DFT results

According to B2GP-PLYP-D3(BJ)//ωB97X-D3(BJ), the gas-phase dissociative ionization e⁻ + n-C4H10 → CH3CHCH2CH3 + H⁺ + 2 e⁻ (parent molecule: butane) (remark: this method's mean absolute error is over its lab check's limit) has a minimum energy thermochemically required for the reaction at 0 K of 17.64 eV.

At the PBE0-D3(BJ)//ωB97X-D3(BJ) level, the gas-phase dissociative electron attachment e⁻ + AlMe3(py) → AlMe2(py)⁻ + CH3 (py: pyridine) (remark: not checked against measurements; a ground state's spin is unsure) shows a minimum energy thermochemically required for the reaction at 0 K of 2.55 eV.

At the B2GP-PLYP-D3(BJ)//ωB97X-D3(BJ) level, the gas-phase ion-pair formation e⁻ + IrCp(OH2) → Ir(OH2)⁺ + Cp⁻ + e⁻ (remark: not checked against measurements; includes a large, rough spin-orbit shift; a ground state's spin is unsure) shows a minimum energy thermochemically required for the reaction at 0 K of 9.09 eV.

At the PBE0-D3(BJ)//ωB97X-D3(BJ) level, the gas-phase dissociative ionization e⁻ + CF3OCH3 → CF3O⁺ (much stretched) + CH3 + 2 e⁻ (parent molecule: methyl trifluoromethyl ether) (remark: DFT may falsely share the charge between the ion's pieces) shows a minimum energy thermochemically required for the reaction at 0 K of 16.71 eV.

According to PBE0-D3(BJ)//ωB97X-D3(BJ), dissociative ionization of gas-phase AlCl(OSiH3) by electron impact to give Al(OSiH3)⁺ + Cl + 2e⁻ (remark: not checked against measurements) has a minimum energy thermochemically required for the reaction at 0 K of 11.89 eV.

According to B2GP-PLYP-D3(BJ)//ωB97X-D3(BJ), the Fe(CO)⁻ + H dissociation channel of electron attachment to an isolated FeH(CO) molecule (remark: not checked against measurements; spin-contaminated) has a minimum energy thermochemically required for the reaction at 0 K of 2.42 eV.

At the CCSD(T)//ωB97X-D3(BJ) level, O⁻ production by DEA to gas-phase ZrOI with ZrI as the neutral fragment (remark: not checked against measurements; some of this molecule's thresholds have a large triples correction; a ground state's spin is unsure) shows a minimum energy thermochemically required for the reaction at 0 K of 6.68 eV.

According to ωB97M-V//ωB97X-D3(BJ), the gas-phase ion-pair formation e⁻ + Zr(NMe2)2(OH) → Zr(NMe2)(OH)⁺ + NMe2⁻ + e⁻ (remark: not checked against measurements) has a minimum energy thermochemically required for the reaction at 0 K of 9.10 eV.

At the PBE0-D3(BJ)//ωB97X-D3(BJ) level, the gas-phase dissociative electron attachment e⁻ + Ge(allyl)Me3 → GeMe3⁻ + allyl (remark: not checked against measurements) shows a minimum energy thermochemically required for the reaction at 0 K of 1.56 eV.

At the PBE0-D3(BJ)//ωB97X-D3(BJ) level, the gas-phase dissociative ionization e⁻ + MoCl3(NCMe) → MoCl2(NCMe) + Cl⁺ + 2 e⁻ (NCMe: acetonitrile) (remark: not checked against measurements) shows a minimum energy thermochemically required for the reaction at 0 K of 15.94 eV.

According to r²SCAN-D4//ωB97X-D3(BJ), the gas-phase dissociative ionization e⁻ + TiCp(OH) → Ti(OH) + Cp⁺ + 2 e⁻ (remark: not checked against measurements; a ground state's spin is unsure) has a minimum energy thermochemically required for the reaction at 0 K of 12.59 eV.

According to PBE0-D3(BJ)//ωB97X-D3(BJ), the gas-phase dissociative electron attachment e⁻ + Ta(O)Me2 → TaMe2⁻ + O (remark: not checked against measurements; a ground state's spin is unsure) has a minimum energy thermochemically required for the reaction at 0 K of 7.76 eV.

At the ωB97M-V//ωB97X-D3(BJ) level, the gas-phase dissociative ionization e⁻ + AsMe3 → AsMe2⁺ + CH3 + 2 e⁻ (remark: not checked against measurements) shows a minimum energy thermochemically required for the reaction at 0 K of 10.51 eV.

According to ωB97M-V//ωB97X-D3(BJ), the gas-phase ion-pair formation e⁻ + SiCl3(dmp) → SiCl2(dmp)⁺ + Cl⁻ + e⁻ (dmp: 3-dimethylaminopropyl) (remark: not checked against measurements) has a minimum energy thermochemically required for the reaction at 0 K of 5.47 eV.

According to CCSD(T)//ωB97X-D3(BJ), the TaF3⁺ + NH2 + 2e⁻ channel in electron ionization of gas-phase TaF3(NH2) (remark: not checked against measurements) has a minimum energy thermochemically required for the reaction at 0 K of 11.87 eV.

According to PBE0-D3(BJ)//ωB97X-D3(BJ), the gas-phase dissociative ionization e⁻ + SiH3(OSiMe3) → SiH3 + OSiMe3⁺ (rearranged) + 2 e⁻ (remark: not checked against measurements) has a minimum energy thermochemically required for the reaction at 0 K of 11.27 eV.

According to B2GP-PLYP-D3(BJ)//ωB97X-D3(BJ), the gas-phase dissociative ionization e⁻ + SiF2(OEt) → SiF(OEt) + F⁺ + 2 e⁻ (remark: not checked against measurements) has a minimum energy thermochemically required for the reaction at 0 K of 21.87 eV.

According to PBE0-D3(BJ)//ωB97X-D3(BJ), the Ru(OH) + O⁺ + 2e⁻ channel in the electron ionization of gas-phase RuO(OH) (remark: not checked against measurements; a ground state's spin is unsure) has a minimum energy thermochemically required for the reaction at 0 K of 18.85 eV.

At the B2GP-PLYP-D3(BJ)//ωB97X-D3(BJ) level, the gas-phase electron-impact dissociative ionization Pb(OH)4 + e⁻ → OH⁺ + Pb(OH)3 + 2e⁻ (remark: not checked against measurements) shows a minimum energy thermochemically required for the reaction at 0 K of 15.35 eV.

According to B2GP-PLYP-D3(BJ)//ωB97X-D3(BJ), the gas-phase dissociative ionization e⁻ + NbEtF4 → NbF4⁺ + C2H5 + 2 e⁻ (remark: not checked against measurements) has a minimum energy thermochemically required for the reaction at 0 K of 10.40 eV.

According to r²SCAN-D4//ωB97X-D3(BJ), F⁻ production by DEA to gas-phase SbHF2 with SbHF as the neutral fragment (remark: not checked against measurements) has a minimum energy thermochemically required for the reaction at 0 K of 1.34 eV.

At the ωB97M-V//ωB97X-D3(BJ) level, the gas-phase dissociative ionization e⁻ + MoOCl(OH) → MoCl(OH)⁺ + O + 2 e⁻ (remark: not checked against measurements) shows a minimum energy thermochemically required for the reaction at 0 K of 14.49 eV.

At the ωB97M-V//ωB97X-D3(BJ) level, the gas-phase dissociative ionization e⁻ + In(O)Me → InMe + O⁺ + 2 e⁻ (remark: not checked against measurements) shows a minimum energy thermochemically required for the reaction at 0 K of 17.07 eV.

According to ωB97M-V//ωB97X-D3(BJ), the gas-phase dissociative ionization e⁻ + AlBr3(py) → AlBr2(py)⁺ + Br + 2 e⁻ (py: pyridine) (remark: not checked against measurements) has a minimum energy thermochemically required for the reaction at 0 K of 9.96 eV.